First-principles data

When SnFrTe₃ in P-1 is calculated with DFT (PBEsol) (remark: doubtful: it relaxed to a cell whose proportions differ from the given one's by over 8%), the calculated E_gap is 0.7 eV.

We ran HSE06+D3(BJ) on a neutral Ge vacancy (site 1 of 2) in GeC in P2/m (32-atom cell, Ge-rich) (remark: doubtful: it includes the strain energy of another functional's geometry) and found that its formation enthalpy is 3.5 eV.